Crystal	Symmetry	System	Functional	Remark	Result
nickel disilicide	#225	point defect Re_i	RPBE on r2SCAN geometries	not checked against measurements	heat of solution of Re from bulk rhenium 0.82 eV
N vacancy with added O near the interface of SiO2 on Si3N4 (model 2)	-	z = 0.0 Å into amorphous Si3N4, with z = 0 at interface 1	r2SCAN	one site in one model; shallow levels aren't counted	preferred charge state for a Fermi level at the valence band top of amorphous Si3N4 1 e; stable charge state at the CBM of amorphous Si3N4 -1 e
Mo(C6H6)2(ads) → Mo(C6H6)(ads) + C6H6(ads) on Mo/Si-terminated t-MoSi2(110)	-	-	harmonic transition-state theory on RPBE//rev-vdW-DF2	DFT didn't follow the whole path; the reactant is unbound in this method, so this means little	log10 k_fwd (s⁻¹) at 200 °C -6.8; log10 k_fwd (s⁻¹) at 300 °C -3.5; log10 k_fwd (s⁻¹) at 400 °C -1.1
Ir in place of one Al atom 2.8 Å below the Al-terminated RuAl(100) surface	-	-	rev-vdW-DF2	this method missed its lab check on pure metals	formation energy of substitutional Ir on the Al site (referenced to the elemental solids) 2.10 eV; impurity segregation energy, E(this site) − E(same site type 5.8 Å deep) -0.08 eV
the reaction Ru(cymene)(chd)* + O* → Ru(chd)* + cyclo[C(CH(CH3)2)CHCHC(CH3)(O)CHCH]* on Ru(10-15) precovered with 5.9 O per nm²	-	1.69 nm² cell, chd: 1,3-cyclohexadiene, cymene: p-cymene	harmonic transition-state theory on RPBE//rev-vdW-DF2	the layer rearranges into a higher form than its reference, and a lower one may exist; an adsorbate's ring lies on the surface, and has nearly left its metal; an adsorbed state may be short-lived; it may split as it lands; the search may have missed a lower arrangement of the layer; an earlier saddle may be higher; may be too fast, as any rise to the separated fragments isn't counted	log10 of the forward rate constant in s⁻¹ at 200 °C, per site at unit coverages -7.9; log10 of the forward rate constant in s⁻¹ at 300 °C, per site at unit coverages -4.3; log10 of the forward rate constant in s⁻¹ at 400 °C, per site at unit coverages -1.7
molybdenum phosphide	#187	point defect Na_Mo, element-rich limits at μi = μi(pure element) or where a vacancy formation energy reaches zero, other compounds neglected	RPBE on r2SCAN geometries	not checked against measurements	heat of solution of bulk sodium at the Mo-rich limit 2.63 eV; heat of solution of bulk sodium at the P-rich limit 1.38 eV
a-InGaZnO (In:Ga:Zn = 3:1:2)	-	O atom (bonded to 1 In, 1 Ga and 2 Zn; to 1 In, 1 Ga and 1 Zn without the defect; 3.52 Å from the defect) at an O vacancy (charge 0; the missing O was bonded to 4 In; nearest metals In at 2.0 Å, In at 2.1 Å, In at 2.2 Å, In at 2.6 Å and Ga at 3.5 Å)	r2SCAN	not checked against measurements; a learned potential made the glass; includes a lasting rearrangement of the glass; with the core hole its sign may differ	O 1s XPS binding energy shift (initial-state approximation) referenced to the mean of all O sites in the defect-free film 0.12 eV; defect-induced initial-state shift in the O 1s binding energy of the same atom 0.41 eV
zirconium nitride	#225	interstitial vanadium diffusion	PBEsol on r2SCAN geometries	not checked against measurements	migration energy for three-dimensional diffusion 0.72 eV; solution energy at the highest saddle point, relative to bulk V 8.41 eV
chlorinated alpha-Al2O3(0001), terminal Cl at 5.1 per nm² and bridging OH at 5.1 per nm²	-	reaction O-H* + AlCl3 → O-AlCl2* + HCl (first ligand exchange), A_cell = 1.37 nm²	rev-vdW-DF2//r2SCAN+rVV10	not checked against measurements	E_ads before reaction (negative = bound) -0.66 eV; E_rxn (non-interacting reactants to non-interacting products) -0.23 eV; energy of the adsorbed products relative to the separated reactants, prior to desorption -0.37 eV; desorption energy of the gas-phase product 0.14 eV
clean monoclinic HfO2(001) surface	-	surface Hf atom (bonded to 6 O, and to O of the adsorbate; 1.2 Å below the adsorbate-free surface's top heavy atom) beside adsorbed atomic O, θ = 0.95 nm⁻²	PBEsol ΔSCF on r2SCAN+rVV10 geometries	its lab check passed, but had no case like this; the surface is metastable, as it has a lower form; its calibration, in a metal, may not carry over; less sure for a transition metal in a compound	BE(Hf 4f7/2) relative to E_vac of the surface prior to adsorption (single-line experimental calibration) 21.74 eV
unsupported (001) nanosheet comprising 6 cationic layers of orthorhombic Pca21-Hf0.5Zr0.5O2	-	polarization along c, alternating Hf and Zr planes, 1×2 surface cell, 2 × (OH⁻ on +P, H⁺ on −P), 1 Ca on Hf sites and 1 O vacancy per 53 Å² cell, dopants in the surface cation layer on the +P side	r2SCAN+rVV10	not checked against measurements; includes a lasting rearrangement of the host; sensitive to the arrangement of H	doping-induced change in the vacuum level difference (positive polar surface minus negative polar surface) 0.83 eV
GaAlSb2	P-4m2	Ge on Ga's site, an ordered alloy, with the pure elements as reservoirs	HSE06	not converged with the cell's size; not checked against measurements	formation energy E_f of the defect with charge 0 for a Fermi level at the top of the valence band 1.52 eV
anatase TiO2(001) hydroxylated to 4.7 terminal OH groups/nm²	-	O atom (bonded to C and Si; accepting an H bond from O) of intact adsorbed Si(nPr)(OMe)3, θ = 0.78 nm⁻²	r2SCAN on r2SCAN+rVV10 geometries	the real surface's full reconstruction is left out	ground-state partial charge on O from Bader analysis -1.39 e; Q_Bader of O (final state, incl. core-hole charge) -0.79 e; adsorbate's uptake of Bader electrons in response to core ionisation (overstates the charge transfer) 0.16
bare m-ZrO2(001) surface	-	ordered monolayer of the thiol C8H18S (R-SH → RS* + H*, R = octyl, H* on a surface anion), coverage 3.73 molecules nm⁻², 1 per surface cell	BEEF-vdW on rev-vdW-DF2 geometries	not checked against measurements; the surface may rebuild to a lower form	SAM formation energy per molecule vs the unfunctionalized surface and gas-phase precursor (negative if exothermic) -1.31 eV
clean Rh(100) surface after uptake of 13.9 I atoms/nm²	-	1.15 nm² slab cell	RPBE//r2SCAN+rVV10	a rebuilt layer, which a real surface needn't reach; r2SCAN+rVV10 missed its lab check on level shifts; r2SCAN+rVV10's magnetism here may be an artefact	WF 5.68 eV; work function shift with respect to the unmodified surface 0.76 eV
N transport along the coincidence interface of Mo(110) with TiN(111), Ti-terminated	-	commensurate 14:13 interface supercell, rotated 0.8°, TiN strained 0.2%/-2.7%	r2SCAN	this method missed its lab check; an idealized interface	ΔE_sub of N relative to the most stable N state there 2.74 eV; energy of the N interstitial relative to the lowest-energy N configuration there 0.00 eV
bare Si0.5Ge0.5(001)-2×1	-	band of the antisymmetric Si-H stretch of SiH2 bonded to two Si (one mode per cell) at the reacting site after the step Si2H6(g) → Si2H5* + H* (at the two atoms of one dimer (bare Si and bare Si)), 2.5 nm² per periodic cell	rev-vdW-DF2	not checked against measurements; the product may have lower forms	absolute IR intensity A per cell (E-field perpendicular to the surface) 0.5 km/mol
amorphous Ga2O3 (a-Ga2O3)	-	Ga atom (bonded to 4 O; 3.96 Å from the defect) at an O vacancy holding two H (charge 0; as two H on metals; the missing O was bonded to 3 Ga; nearest metals Ga at 1.8 Å, Ga at 1.9 Å, Ga at 2.0 Å, Ga at 2.8 Å and Ga at 3.2 Å)	r2SCAN	not checked against measurements; a learned potential made the glass; with the core hole its sign may differ	Ga 1s XPS binding energy shift (initial-state approximation) referenced to the mean of all Ga sites in the defect-free film -0.01 eV; defect-induced initial-state shift in the Ga 1s binding energy of the same atom -0.05 eV
diamond cubic Si	Fd-3m	Au on Si's site next to interstitial vanadium (V, which isn't a vacancy), charge +1, spin 1/2, about C2v symmetry, nucleus: V with 9 Si at 2.43 to 2.77 Å and 1 Au at 2.75 Å, part of the defect and with the most spin	HSE06	transition-metal guests' couplings missed their lab check; the ground state is unsure; may be spin-contaminated; the orbital term is left out, and may be large	principal ⁵¹V hyperfine coupling constant of smallest magnitude -133 MHz; principal ⁵¹V hyperfine coupling constant of intermediate magnitude -170 MHz; A(⁵¹V) principal value (largest in magnitude) -207 MHz; core part of the ⁵¹V Fermi-contact hyperfine constant AFC -535 MHz
B_i in amorphous TiSi	-	largest-void insertion with ionic relaxation, mean of the per-site values	RPBE on r2SCAN geometries	not checked against measurements; a learned potential made the glass; the glass settled further at some sites	incorporation energy with respect to bulk B 0.07 eV
pristine Hf–O bond near the a-HfO2/a-SiO2 interface (structural model 2)	-	0.9 Å into the amorphous HfO2 from interface 1, total charge 0, reaction: Hf-O + H2O → Hf-OH + H-O	RPBE	one path at one site in one model; the bonds that change differ from those named; not checked against measurements	energy change of the reaction (products minus reactants) 0.27 eV
β-Si3N4(0001) functionalized with NH2 at 6.0/nm² and NH at 6.0/nm²	-	band of the symmetric Si-N stretch of NH bonded to two Si (mixed with the symmetric Si-O stretch of O bonded to C and Si; one mode per cell) at the reacting site after the step N-H* + SiPh(OMe)3 → N-SiPh(OMe)2* + MeOH, 1.5 nm² per periodic cell	PBEsol	not checked against measurements; the product may have lower forms	absolute IR intensity A per cell (E-field perpendicular to the surface) 0.0 km/mol
amorphous InGaZnO4 slab bearing 6.9 OH per square nanometer of surface	-	band of the O-H stretch of OH bonded to Ga and In (one mode per cell) at the reacting site before the step O-HfCl3* + H2O → O-HfCl2(OH)* + HCl (earlier: HfCl4 binds at O-H and loses Cl as HCl), 1.2 nm² per periodic cell	r2SCAN+rVV10	such values missed their lab check in r2SCAN+rVV10; one small patch, and a learned potential made the glass; other bonds also changed, which the equation doesn't show	harmonic frequency ω 3763 cm⁻¹; anharmonic wavenumber estimated from a Morse potential 3578 cm⁻¹; harmonic frequency with H replaced by D 2740 cm⁻¹
F-43m BAs with [Te_As] = 1.1×10²¹ cm⁻³ (3.12% of As sites)	-	without spin-orbit coupling, periodic arrangement of neutral dopant atoms, undoped bulk r2SCAN cell dimensions	TASK on r2SCAN geometries	not checked against measurements	ratio of free-electron concentration to dopant concentration 1
surface reaction CH3CH2CH2CH3_ads → CH3CH2CH2CH2_ads + H_ads on CoSi2(110), Co/Si termination	-	-	r2SCAN+rVV10//rev-vdW-DF2	the same calculation in rev-vdW-DF2 missed its lab check	transition-state energy relative to the adsorbed reactant 1.03 eV; saddle-point energy with respect to the gaseous reactant 0.52 eV
In-Zn-O in the amorphous phase (In:Zn at. ratio 1:3)	-	O atom (bonded to 4 Zn; 3.70 Å from the defect) at an O vacancy holding one H (charge -1; as H on metal; the missing O was bonded to 2 In and 2 Zn; nearest metals Zn at 2.1 Å, In at 2.2 Å, In at 2.3 Å, Zn at 2.8 Å and Zn at 3.0 Å)	r2SCAN	not checked against measurements; a learned potential made the glass; it may ionize in a larger cell; metals trap two of the electrons, and in HSE06 such forms are almost never as stable as charge +1; without the cell's charged background, about 0.2 eV higher per unit of positive charge; with the core hole its sign may differ	O 1s XPS binding energy shift (initial-state approximation) referenced to the mean of all O sites in the defect-free film 0.00 eV; defect-induced initial-state shift in the O 1s binding energy of the same atom 0.04 eV
bare (010) surface of NiSi (space group Pnma, b < a and b < c)	-	C atom (bonded to 3 H and Al) of intact adsorbed AlMeCl2, θ = 0.89 nm⁻²	r2SCAN ΔSCF on r2SCAN+rVV10 geometries	its lab check passed, but had no case like this; the thin slab distorts; the surface is metastable, as it has a lower form; at best metastable, as a reacted form is lower; a charge-transfer final state, so the main line may lie higher	BE(C 1s) relative to the Fermi edge with single-line experimental calibration 283.54 eV
near-interface O vacancy in SiO2/GaN(1-100)	-	z = 0.7 Å into amorphous SiO2, with z = 0 at interface 1	HISS	one site in one model; the same calculation in HSE06 missed its lab check	E(+2/+1) − EV, with EV of GaN 0.51 eV; E(+1/0) − EV, with EV of GaN 1.60 eV
SiO2 on pseudomorphic Si0.75Ge0.25(001) with the in-plane lattice constant of Si	-	Si dangling bond (backed by two Si and one Ge, a centre of the Pb family) near the interface, 0.9 Å into the Si0.75Ge0.25 from interface 1, total charge 0, reaction: Si-H + NH3 → Si-NH2 + H2	HSE06	one path at one site in one model; not checked against measurements	E(initial) w.r.t. isolated passivated site (q = 0) + gas-phase NH3 0.19 eV; relative energy of the transition structure (zero: neutral passivated defect alone + gaseous NH3) 1.57 eV; FS energy vs. lone neutral passivated center and NH3(g) 0.36 eV
HfO2/SiO2 on Si(110)	-	O atom (bonded to 4 Hf at 2.10 to 2.38 Å; 2.7 Å from the defect's centre; 4.2 Å into the amorphous HfO2 from the SiO2/HfO2 interface nearest the channel's lower face) at an O vacancy (charge 0; 4.8 Å into the amorphous HfO2 from the SiO2/HfO2 interface nearest the channel's upper face) in a stack	PBEsol ΔSCF on HSE06 geometries	atoms' shifts narrowly missed their lab check; one small model of the interface	contribution of final-state screening to the oxygen 1s XPS shift compared with the same atom without the defect -0.15 eV
monoclinic HfO2, space group P21/c, doped with gadolinium (6.25% of cation sites) and containing 1.56% compensating oxygen vacancies	-	polar-phase (001) in-plane lattice, ε∥ = -1%, this phase in its lowest-energy epitaxial orientation, single quasirandom Hf30Gd2O63 supercell	LDA	not checked against measurements	energy above the polar Pca2_1 film -20.4 meV per formula unit
molybdenum	#229	Al_Mo-H_i pair, 108-site supercell, pair separation 4.76 Å, 1 common host neighbor, H coordinated by 4 Mo	r2SCAN	not checked against measurements	binding energy (positive for attraction) 0.050 eV